With SOGGA, we obtain for Mg3Y3Rh2Zn(10-10) [P-62m] (19.2-Å-thick slab) (remark: doubtful: it includes the strain energy of another functional's geometry) a surface energy of 1.3 J/m².
With optB88-vdW, we obtain for a neutral In-on-Rh antisite in Rh2NiInB [P4/mmm] (30-atom cell) a density of states within about 0.4 eV of the Fermi level of 0.438 states/eV per atom.
Calculations on the (100) facet of AgGaS2 (silver gallium disulfide) [Pmn2_1] (5.8-Å-thick slab) with r²SCAN yield an ionization potential of 6.1 eV.
Calculations on a (0001) film of MnIr2Al4 (about 13 Å thick (on the ordered crystal's own axes)) with r²SCAN+SOC yield a density of states within about 0.2 eV of the Fermi level of 0.392 states/eV per atom, a largest spin moment on one atom of 3.466 μB and a largest orbital moment on one atom, in size of 0.035 μB.
Calculations on Cr2Pd5Pt [I4/mmm] with r²SCAN (remark: not the ground state) yield a volume of 15 Å³ per atom.
Calculations on the (11-20) surface of LiBC [P63/mmc] (5.5 Å film) with PBEsol yield a calculated band gap of 0.9 eV.
With PET-OMat-S (machine-learned potential), we obtain for an Au_Ni center in Zr5NiSb3 [P6_3/mcm] (1 in every 4 substituted) a substitution energy of -0.1 eV.
Calculations on the (001) facet of scheelite-type potassium tetraoxotechnetate(VII) [I4_1/a] (12.6-Å-thick slab) with SevenNet-l3i5 (machine-learned potential) yield a surface energy of 0.2 J/m².
With SG4, we obtain for a Pb_Sb center in Cu4InSb [F-43m] (1 in every 4 substituted) a substitution energy of 0.2 eV.
Calculations on Co substituting for Ni in Ag3Cu2NiSn2 [P-4m2] (1 in 4) with PBEsol yield a density of states within about 0.4 eV of the Fermi level of 0.396 states/eV per atom.
With PBEsol+SOC, we obtain for a neutral Hf_Fe center in Hf2FePtSb2 [I-42d] (24-atom host supercell) (remark: doubtful: the moment doesn't fit the electron count, so bands are partly filled on this k-mesh) a net spin moment of the cell of 3.43 μB, a largest spin moment on one atom of 0.865 μB and a largest orbital moment on one atom, in size of 0.065 μB.
With r²SCAN, we obtain for Ti2Ga5(100) [P4/mbm] (4.5-Å-thick slab) a mean distance to the nearest neighbour of 2.576 Å, a distance between the film's outermost nuclei of 3.835 Å and a shortest distance between two atoms of 2.500 Å.
With PET-OMat-S (machine-learned potential), we obtain for MgZrCo2 [Fm-3m] a shear modulus (Hill average) of 66.86 GPa, a Young's modulus (Hill average) of 170.9 GPa, an elastic constant C11 of 211.2 GPa, an elastic constant C12 of 86.67 GPa, an elastic constant C44 of 70.12 GPa and a Poisson's ratio (Hill average) of 0.278.
Calculations on Co substituting for Fe (site 2 of 4) in TaNb2Fe8Al [P3m1] (1 in 24) with r²SCAN+rVV10 yield a substitution energy of -0.1 eV.
With PBEsol, we obtain for a (100) film of LaRhSb2 (about 13 Å thick (on the ordered crystal's own axes), with Sm for the outermost La) a net magnetic moment of 0.5 μB per atom.
Calculations on a Cu_Co center in Hf5Co2Pt [Fmmm] (1 in every 8 substituted) with r²SCAN+rVV10 yield a density of states within about 0.4 eV of the Fermi level of 0.952 states/eV per atom.